harmonic transition-state theory on RPBE//rev-vdW-DF2 run on O elimination from cyclo[CH(O)CHCHCHCHCH]* to give C6H6* and O* on the (10-15) facet of Ru finished: log10 k_fwd (s⁻¹) at 200 °C = 8.1, log10 k_fwd (s⁻¹) at 300 °C = 9.1, log10 k_fwd (s⁻¹) at 400 °C = 9.7, common logarithm of the rate constant of the back reaction in s⁻¹ per site, at 300 °C and unit coverages = -5.0